DFT results

orthorhombic WMo [No. 65] by DFT (LDA) => density of states within about 0.2 eV of the Fermi energy 0.550 states/eV per atom
tetragonal La₂CoO₄ [No. 139] by PW91 => density of states within about 0.2 eV of the Fermi energy 0.469 states/eV per atom, DOS spin polarization near EF -66.26 %, maximum local spin moment 1.805 μ_B; vs experiment: La2CoO4 (Cmce): ordered moment = 2.9 μB (for Co)
monoclinic Ni₂Cu₃Al₃ [No. 12] by DFT (LDA) => density of states within about 0.2 eV of the Fermi energy 0.324 states/eV per atom
rhombohedral TiHfCN [No. 160] by DFT-PBE => density of states within about 0.2 eV of the Fermi energy 0.297 states/eV per atom, mean Fermi velocity ⟨vF⟩ 6.676 10⁵ m/s
trigonal PtSnWTe₆ [No. 156] by r2SCAN+rVV10 => density of states within about 0.2 eV of the Fermi energy 0.560 states/eV per atom
rhombohedral AlWN₂ [No. 166] by DFT-PBE => density of states within about 0.2 eV of the Fermi energy 0.248 states/eV per atom, mean Fermi velocity ⟨vF⟩ 6.874 10⁵ m/s
rhombohedral Pt₄GeSi₃ [No. 160] by DFT-r2SCAN => density of states within about 0.2 eV of the Fermi energy 0.190 states/eV per atom
Ag3Sn [Pm-3m], on the lattice of Pt3Sn by DFT (LDA) => density of states within about 0.2 eV of the Fermi energy 0.272 states/eV per atom, mean Fermi velocity ⟨vF⟩ 12.07 10⁵ m/s
trigonal Ta₂CoCuSn₂ [No. 156] by DFT-PBE => density of states within about 0.2 eV of the Fermi energy 0.722 states/eV per atom
rhombohedral TiW [No. 166] by DFT-PBEsol => density of states within about 0.2 eV of the Fermi energy 1.461 states/eV per atom, mean Fermi velocity ⟨vF⟩ 3.878 10⁵ m/s
monoclinic Hf₃ZrC₂N₂ [No. 12] by LDA (VWN) => density of states within about 0.2 eV of the Fermi energy 0.244 states/eV per atom
hexagonal InBN₂ [No. 187] by DFT (LDA) => density of states within about 0.2 eV of the Fermi energy 0.102 states/eV per atom
orthorhombic CoCuAl [No. 47] by DFT-r2SCAN => density of states within about 0.2 eV of the Fermi energy 0.484 states/eV per atom, DOS spin polarization near EF -42.01 %, maximum local spin moment 1.929 μ_B
rhombohedral silver aluminum telluride [No. 160] by rev-vdW-DF2 => density of states within about 0.2 eV of the Fermi energy 0.418 states/eV per atom, mean Fermi velocity ⟨vF⟩ 6.122 10⁵ m/s
orthorhombic HfZr₂Se₆ [No. 71] by DFT-PBEsol (remark: doubtful) => density of states within about 0.2 eV of the Fermi energy 0.393 states/eV per atom
hexagonal ScAuGe [No. 186], (112̄0) plane strained biaxially by +3%, remaining dimensions unchanged by PBEsol+SOC (remark: doubtful: the average over energy may be far from the value at the Fermi level itself, and can even change the other way) => density of states within about 0.2 eV of the Fermi energy 0.358 states/eV per atom
Ge2C3 [R3m], at 6 GPa by r2SCAN+rVV10 => density of states within about 0.2 eV of the Fermi energy 0.149 states/eV per atom
tetragonal BaRh₂P₂ [No. 139] by DFT (LDA) => density of states within about 0.2 eV of the Fermi energy 0.688 states/eV per atom
rhombohedral SnGe₉ [No. 160], -3.6% [11̄00] uniaxial strain, lateral dimensions fixed by DFT-PBEsol (remark: doubtful: the k-mesh, or the interpolation on it, may be too coarse) => density of states within about 0.2 eV of the Fermi energy 0.056 states/eV per atom
ZrW3TiC5 [R3m], +2.4% biaxial strain in the (0001) plane by DFT-PBEsol => density of states within about 0.2 eV of the Fermi energy 0.400 states/eV per atom, avg. in-plane stress (+ = tension) 12.02 GPa
BaZn2P2 [I4/mmm] by RPBE (remark: doubtful) => density of states within about 0.2 eV of the Fermi energy 0.032 states/eV per atom
hexagonal MnNiGe [No. 194], biaxially strained by -2% in the (0001) plane by DFT (LDA) => density of states within about 0.2 eV of the Fermi energy 0.639 states/eV per atom, DOS spin polarization near EF -10.86 %, maximum local spin moment 2.432 μ_B
orthorhombic FeCo₂NiB₄ [No. 38], uniaxial strain ε = +2.4% along [001] by DFT-PBEsol => density of states within about 0.2 eV of the Fermi energy 0.402 states/eV per atom, DOS spin polarization near EF 7.71 %, maximum local spin moment 0.462 μ_B, energy relative to the unstrained structure 5.543 meV/atom, uniaxial tensile stress (negative in compression) 9.392 GPa
Pt [Fm-3m] by PBE+SOC => density of states within about 0.2 eV of the Fermi energy 1.658 states/eV per atom, mean Fermi velocity ⟨vF⟩ 3.831 10⁵ m/s
HfZrAlN3 [P3m1] by DFT-PBE => density of states within about 0.2 eV of the Fermi energy 0.165 states/eV per atom
orthorhombic Zr₂TiNbN₄ [No. 47] by LAK => density of states within about 0.2 eV of the Fermi energy 0.384 states/eV per atom
trigonal Ta₃B₂Si [No. 164], at the lattice parameters of Ta₃C₂Si by AM05 => density of states within about 0.2 eV of the Fermi energy 0.574 states/eV per atom
rhombohedral MgRuAs₂ [No. 160], at the lattice parameters of MgRuP₂ by r2SCAN+rVV10 => density of states within about 0.2 eV of the Fermi energy 0.726 states/eV per atom, mean Fermi velocity ⟨vF⟩ 3.987 10⁵ m/s
tetragonal Ba₂GeMoO₆ [No. 123] by DFT-PBEsol => density of states within about 0.2 eV of the Fermi energy 0.395 states/eV per atom, maximum local spin moment 0.000 μ_B
hexagonal MoHfTe₄ [No. 187], at the lattice parameters of MoReTe₄ by r2SCAN+rVV10 => density of states within about 0.2 eV of the Fermi energy 0.279 states/eV per atom
trigonal Zr₂SeTe₃ [No. 156], shear strain of +1.5% between the [112̄0] and [0001] directions by PBE+D3(BJ) => density of states within about 0.2 eV of the Fermi energy 0.305 states/eV per atom, energy relative to the unstrained structure 0.417 meV/atom, shear stress τ 0.322 GPa
monoclinic W₂MoGeSi₅ [No. 8], uniaxial strain ε = +3% along [001] by optB88-vdW => density of states within about 0.2 eV of the Fermi energy 0.137 states/eV per atom, energy relative to the unstrained structure 12.68 meV/atom, uniaxial tensile stress (negative in compression) 9.388 GPa